Simulation summary

## gaseous SnOCl, name: chlorooxotin
binary-encounter-Bethe (BEB) theory on Hartree-Fock orbitals with an ωB97M-V threshold results
peak total electron-impact ionization cross section: 8.00 Å²

## gaseous CMe2, name: dimethylcarbon
binary-encounter-Bethe (BEB) theory on Hartree-Fock orbitals with an ωB97M-V threshold results
remark: not checked against measurements; a ground state's spin is unsure
peak total electron-impact ionization cross section: 8.12 Å²
electron energy at the peak of the ionization cross section: 72 eV

## gaseous SiCl2(NH2)2, name: diaminodichlorosilane
binary-encounter-Bethe (BEB) theory on Hartree-Fock orbitals with an ωB97M-V threshold results
remark: not checked against measurements
peak total electron-impact ionization cross section: 13.5 Å²
electron energy at the peak of the ionization cross section: 74 eV

## gaseous Pd(CO)3, name: tricarbonylpalladium
binary-encounter-Bethe (BEB) theory on Hartree-Fock orbitals with an ωB97M-V threshold results
remark: not checked against measurements; Hartree-Fock's electronic state may differ from DFT's
peak total electron-impact ionization cross section: 13.1 Å²
electron energy at the peak of the ionization cross section: 94 eV

## gaseous Se(NMe2), name: (dimethylamido)selenium
binary-encounter-Bethe (BEB) theory on Hartree-Fock orbitals with an ωB97M-V threshold results
remark: not checked against measurements
peak total electron-impact ionization cross section: 11.9 Å²
electron energy at the peak of the ionization cross section: 68 eV

## gaseous InMe2(OPh), name: dimethyl(phenoxo)indium
binary-encounter-Bethe (BEB) theory on Hartree-Fock orbitals with an ωB97M-V threshold results
remark: not checked against measurements
peak total electron-impact ionization cross section: 23.9 Å²
electron energy at the peak of the ionization cross section: 76 eV

## gaseous WBr, name: tungsten monobromide
binary-encounter-Bethe (BEB) theory on Hartree-Fock orbitals with an ωB97M-V threshold results
remark: not checked against measurements; its ionization threshold is unsure; Hartree-Fock's electronic state may differ from DFT's
peak total electron-impact ionization cross section: 10.3 Å²
electron energy at the peak of the ionization cross section: 58 eV

## gaseous SnCl4(thf), name: tetrachloro(tetrahydrofuran)tin
binary-encounter-Bethe (BEB) theory on Hartree-Fock orbitals with an ωB97M-V threshold results
remark: not checked against measurements
peak total electron-impact ionization cross section: 25.8 Å²
electron energy at the peak of the ionization cross section: 74 eV

## gaseous BaI2, name: barium diiodide
binary-encounter-Bethe (BEB) theory on Hartree-Fock orbitals with an ωB97M-V threshold results
remark: not checked against measurements; too low, as an outer core shell is left out
peak total electron-impact ionization cross section: 17.4 Å²
electron energy at the peak of the ionization cross section: 44 eV

## gaseous GaBr3(thf), name: tribromo(tetrahydrofuran)gallium
binary-encounter-Bethe (BEB) theory on Hartree-Fock orbitals with an ωB97M-V threshold results
remark: not checked against measurements
peak total electron-impact ionization cross section: 24.6 Å²
electron energy at the peak of the ionization cross section: 72 eV

## gaseous Zn(GeH3)Cl, name: chloro(germyl)zinc
binary-encounter-Bethe (BEB) theory on Hartree-Fock orbitals with an ωB97M-V threshold results
remark: not checked against measurements
peak total electron-impact ionization cross section: 10.4 Å²
electron energy at the peak of the ionization cross section: 66 eV

## gaseous Se(tBu)Cl, name: (tert-butyl)chloroselenium
binary-encounter-Bethe (BEB) theory on Hartree-Fock orbitals with an ωB97M-V threshold results
remark: not checked against measurements
peak total electron-impact ionization cross section: 17.6 Å²
electron energy at the peak of the ionization cross section: 70 eV

## gaseous TiCl3(O2CH), name: trichloro(formato)titanium
binary-encounter-Bethe (BEB) theory on Hartree-Fock orbitals with an ωB97M-V threshold results
remark: not checked against measurements; Hartree-Fock's electronic state may differ from DFT's
peak total electron-impact ionization cross section: 15.5 Å²
electron energy at the peak of the ionization cross section: 82 eV

## gaseous Pt(PMe3), name: (trimethylphosphine)platinum
binary-encounter-Bethe (BEB) theory on Hartree-Fock orbitals with an ωB97M-V threshold results
remark: not checked against measurements; its ionization threshold is unsure; Hartree-Fock's electronic state may differ from DFT's
peak total electron-impact ionization cross section: 20.6 Å²
electron energy at the peak of the ionization cross section: 69 eV

## gaseous YCl3(NCMe), name: (acetonitrile)trichloroyttrium
binary-encounter-Bethe (BEB) theory on Hartree-Fock orbitals with an ωB97M-V threshold results
remark: not checked against measurements; Hartree-Fock's electronic state may differ from DFT's
peak total electron-impact ionization cross section: 19.1 Å²
electron energy at the peak of the ionization cross section: 72 eV

## gaseous SeHPh, name: hydrido(phenyl)selenium
binary-encounter-Bethe (BEB) theory on Hartree-Fock orbitals with an ωB97M-V threshold results
remark: not checked against measurements
peak total electron-impact ionization cross section: 16.8 Å²
electron energy at the peak of the ionization cross section: 70 eV

## gaseous ZrHCl3, name: trichlorohydridozirconium
binary-encounter-Bethe (BEB) theory on Hartree-Fock orbitals with an ωB97M-V threshold results
remark: not checked against measurements; Hartree-Fock's electronic state may differ from DFT's
peak total electron-impact ionization cross section: 13.0 Å²
electron energy at the peak of the ionization cross section: 72 eV

## gaseous Te(OH)(OiPr), name: hydroxo(isopropoxo)tellurium
binary-encounter-Bethe (BEB) theory on Hartree-Fock orbitals with an ωB97M-V threshold results
remark: not checked against measurements
peak total electron-impact ionization cross section: 15.5 Å²
electron energy at the peak of the ionization cross section: 76 eV

## gaseous RhCl(PF3)2, name: chlorobis(trifluorophosphine)rhodium
binary-encounter-Bethe (BEB) theory on Hartree-Fock orbitals with an ωB97M-V threshold results
remark: not checked against measurements; Hartree-Fock's electronic state may differ from DFT's
peak total electron-impact ionization cross section: 17.4 Å²
electron energy at the peak of the ionization cross section: 99 eV

## gaseous SnH(OMe), name: hydrido(methoxo)tin
binary-encounter-Bethe (BEB) theory on Hartree-Fock orbitals with an ωB97M-V threshold results
remark: not checked against measurements
peak total electron-impact ionization cross section: 8.86 Å²
electron energy at the peak of the ionization cross section: 68 eV

## gaseous AlCl(OMe), name: chloro(methoxo)aluminium
binary-encounter-Bethe (BEB) theory on Hartree-Fock orbitals with an ωB97M-V threshold results
remark: not checked against measurements
peak total electron-impact ionization cross section: 10.1 Å²
electron energy at the peak of the ionization cross section: 72 eV

## gaseous SeCl(SMe), name: chloro(methanethiolato)selenium
binary-encounter-Bethe (BEB) theory on Hartree-Fock orbitals with an ωB97M-V threshold results
remark: not checked against measurements
peak total electron-impact ionization cross section: 13.5 Å²
electron energy at the peak of the ionization cross section: 66 eV

## gaseous SiH4, name: silane
binary-encounter-Bethe (BEB) theory on Hartree-Fock orbitals with an ωB97M-V threshold results
peak total electron-impact ionization cross section: 5.17 Å²

## gaseous Mo(NCMe)2, name: bis(acetonitrile)molybdenum
binary-encounter-Bethe (BEB) theory on Hartree-Fock orbitals with an ωB97M-V threshold results
remark: not checked against measurements; Hartree-Fock's electronic state may differ from DFT's
peak total electron-impact ionization cross section: 20.9 Å²
electron energy at the peak of the ionization cross section: 61 eV